compound  space group  method  ionization potential [eV]
orthorhombic BeGa₂O₄(121) slab  Pnma  r2SCAN+U  7.15
triclinic P(012) slab  P-1  r2SCAN+rVV10  6.29